Calculated properties

short-circuited stack of SrO-terminated SrRuO₃(001) bottom electrode, tetragonal P4mm PbTiO₃ (001) film and Pd(001) top electrode, 17 cation planes thick, ending in TiO2, cubic perovskite SrRuO3 and fcc Pd strained to fit the film, abrupt single-domain model / PBEsol with a finer k-mesh on r2SCAN+rVV10 geometries (remark: not checked against measurements) / up-polarity energy with respect to down polarity 0.30 J m-2
shorted capacitor of polar (Pca21) Hf0.5Zr0.5O2 (001) on Ti-ended TiN(111) and under Pd(111), 8 cation planes thick, ordered alloy, rock-salt TiN and fcc Pd strained to fit the film, abrupt single-domain model, polarization counted from cubic fluorite / spin-polarized r2SCAN+rVV10 on geometries relaxed without spin (remark: not checked against measurements; the top electrode is strained by up to 5.4%) / up-polarity energy with respect to down polarity -2.26 J m-2
shorted capacitor of wurtzite Al₀.₆₇Sc₀.₃₃N (0001) on Pt(111) and under Au(111), 8 cation planes thick, ordered alloy with zigzag chains of the rarer cation, fcc Pt and fcc Au strained to fit the film, abrupt single-domain model / spin-polarized r2SCAN+rVV10 on geometries relaxed without spin (remark: not checked against measurements) / up-polarity energy with respect to down polarity -0.18 J m-2
short-circuited TiN(111)/wz-Al₀.₆₇Sc₀.₃₃N(0001)/TiN(111) heterostructure with each electrode terminated by its Ti plane, 8 cation planes thick, ordered alloy with zigzag chains of the rarer cation, rock-salt TiN strained to fit the film, abrupt single-domain model, with 1 N removed and 1 O added for each outermost cation at its top interface / PBEsol on r2SCAN+rVV10 geometries (remark: not checked against measurements; the electrode is strained by up to 5.6%) / up-polarity energy with respect to down polarity -1.10 J m-2
ferroelectric o-phase (Pca21) HfO₂ (001) layer between two grounded Mo (110) contacts, 8 cation planes thick, bcc Mo strained to fit the film, abrupt single-domain model, polarization counted from cubic fluorite, with 1 O removed for each outermost cation at its top interface / LDA on r2SCAN+rVV10 geometries (remark: not checked against measurements; an energy is sensitive to the k-mesh) / up-polarity energy with respect to down polarity 0.34 J m-2
ferroelectric Pca2_1 Hf₀.₅Zr₀.₅O₂(001) film sandwiched between Ti-terminated TiN(111) electrodes under short-circuit conditions, 8 cation planes thick, ordered alloy, rock-salt TiN strained to fit the film, abrupt single-domain model, polarization counted from cubic fluorite, with Ta in place of the metal of the electrode's first plane at its top interface / spin-polarized r2SCAN+rVV10 on geometries relaxed without spin (remark: not checked against measurements) / up-polarity energy with respect to down polarity -0.29 J m-2
short-circuited TiN(111)/wz-AlN(0001)/TiN(111) heterostructure with each electrode terminated by its Ti plane, 8 cation planes thick, rock-salt TiN strained to fit the film, abrupt single-domain model, with 1/3 N removed for each outermost cation at its top interface / PBEsol with a finer k-mesh on r2SCAN+rVV10 geometries (remark: not checked against measurements) / up-polarity energy with respect to down polarity 0.14 J m-2
a shorted capacitor of polar (Pca21) Hf0.5Zr0.5O2 (111) between Pt(111) electrodes, 6 cation planes thick, ordered alloy, fcc Pt strained to fit the film, abrupt single-domain model, polarization counted from cubic fluorite, with Nb in place of all the outermost cations and 1/2 O added for each outermost cation at its top interface / LDA on r2SCAN+rVV10 geometries (remark: not checked against measurements; an electrode reconstructed) / up-polarity energy with respect to down polarity -0.07 J m-2